Sc2ZrO5 (space group Pnma) by r2SCAN => static dielectric constant ε0 31.0